First-principles data

| crystal | theory | remark | result |
|---|---|---|---|
| KNdTe2(10-14) (R-3m)/AlAs(110) (F-43m) heterojunction | r2SCAN+rVV10 with HSE06 band edges | 4f levels left out | valence band discontinuity ΔE_v (positive if higher in KNdTe2) 0.36 eV; conduction band discontinuity ΔE_c (positive if higher in KNdTe2) -0.04 eV |
| Ag(111) on a lithiophosphate-structured Li3PO4(110) substrate | r2SCAN+rVV10 | this method failed a lab check: a work of adhesion's change between two substrates | reversible work per unit area to separate the interface into two free surfaces 0.40 J/m2; work of adhesion W_ad (at most 2γ_metal) 0.40 J/m2; wetting angle θ 133 ° |
| TiSi2(111) (Fddd)/AlInP2(100) (P-4m2) [zincblende (110)] interface | r2SCAN+rVV10 with HSE06 band edges | this method failed a lab check: a barrier's change between two metals on one substrate | n-SBH 0.86 eV; p-SBH 1.32 eV |
| crystalline Zr3MoN4 on an amorphous ZrO2 substrate, with 2 interfacial O atoms per nm² | r2SCAN with HSE06 band edges | a learned potential made the glass; doubtful | p-SBH 3.855 eV |